CuRh2O4 (space group Fd-3m) / PW91 / calculated energy band gap 0.0 eV
ordered HfS0.5SeTe0.5 (space group Pm, no. 6), freestanding sheet, 2 layers thick / PBE+D3(BJ) / calculated energy band gap 0.0 eV